DFT results

Si(100)-(2×1), with one Br on each dimer atom, one impact of a neutral 25 eV Br atom, incident along the normal, on a line that passes 0.93 Å from Br 2.1 Å above the top and 0.70 Å from Si at the top, slab at 0 K, depths below the host's highest atom, negative above it
functional: r2SCAN molecular dynamics
remark: one trajectory, not a mean
gain in potential energy (at 1.2 fs): -0.22 eV
gain in potential energy (at 9.2 fs): -0.27 eV
gain in potential energy (at 17.3 fs): -0.26 eV
gain in potential energy (at 25.4 fs): 0.83 eV
gain in potential energy (at 34.1 fs): 7.28 eV
gain in potential energy (at 37 fs): 9.01 eV

bare monoclinic HfO2(-111), one impact of a neutral 25 eV Xe atom, incident along the normal, on a line that passes 0.80 Å from O 1.2 Å below the top and 1.59 Å from Hf 1.2 Å below the top, slab at 0 K, depths below the host's highest atom, negative above it
functional: r2SCAN molecular dynamics
remark: one trajectory, not a mean
gain in potential energy (at 343.6 fs): 6.47 eV
gain in potential energy (at 385.6 fs): 7.95 eV